Simulation summary

* V6RhCu (Pm-3): r2SCAN meta-GGA average volume per atom 13.1 Å³ per atom
* orthorhombic indium tungstate: r2SCAN with independent particles and HSE06's gap, where absorption reaches 1 per μm (remark: by direct transitions alone, 0.10 eV above the indirect gap) E(α = 1 μm⁻¹) 6.25 eV
* MgZr4N5 (I4/m), wavelength: 633, thickness: 10: r2SCAN, for the best-conducting or the mean polarisation lowest plasmon energy for the most conductive or the average polarisation 2.78 eV
* In$_{5}$S$_{7}$ (C2/m): r2SCAN meta-GGA density 4.83 g/cm3, decomposition energy (negative if stable) 84 meV/atom, E$_{coh}$ per atom 3.40 eV/atom, density of states at the Fermi level 0.09 per eV per atom
* CdPb$_{3}$Se$_{4}$ (R-3m): r2SCAN+rVV10 average volume per atom 27.2 Å³ per atom
* BiAu$_{3}$Sr$_{2}$ (Fmmm), (1 1 1)-oriented surface: r2SCAN meta-GGA surface energy σ 0.48 J/m^2
* CaLa3Ir8 (R3m): r2SCAN meta-GGA magnetic moment per atom 0.00 μB/atom
* MnMgTe$_{2}$ (I-42d), temperature: 300: Boltzmann equation in r2SCAN (remark: without scattering by spins) directionally averaged lattice contribution to the thermal conductivity at room temperature (DFT, r2SCAN) 12.3 W/mK, minimum principal component of κ$_{ph}$(300 K) from the BTE at the r²SCAN level 12.05 W/mK, anisotropy factor κ$_{lat}$(max)/κ$_{lat}$(min) at room temperature from the BTE with the r2SCAN meta-GGA 1.03